Calculated properties

With HSE06 on r2SCAN geometries, we obtain for an O atom (bonded to 2 Ga and 1 Zn; 2.84 Å from the defect) at an O vacancy holding one H (charge -1; as H on metal; the missing O was bonded to 2 In and 1 Ga; nearest metals Ga at 1.8 Å, In at 2.2 Å, In at 2.5 Å, Ga at 3.2 Å and In at 3.5 Å) in amorphous InGaZnO4 of low density (5.24 g/cm³) (remark: such values missed their lab check; a learned potential made the glass; metals trap two of the electrons, and in HSE06 such forms are almost never as stable as charge +1; includes a lasting rearrangement of the glass) a ¹⁷O NMR quadrupolar coupling parameter C_Q of 5.54 MHz.